| formula | space group | case | theory | remark | isotropic ⁹¹Zr HFCC [MHz] |
|---|---|---|---|---|---|
| monoclinic zirconium oxide | P2$_{1}$/c | Cl$_{O}$, charge 0, spin 1/2, on the O site with 3 Zr at a mean 2.09 Å, about C1 symmetry, nucleus: Zr with 7 O at 2.03 to 2.32 Å, 4.02 Å from the atom with the most spin | r2SCAN on HSE06 geometries | hardly checked against measurements for such a metal; much of the isotropic part may be the PAW potential's error; the isotropic part is numerically unsure by about 3 MHz; the orbital term is left out, and may be large; the isotropic part lacks core polarization; in a test radical the isotropic part was over 25% off the all-electron value | 4.73 |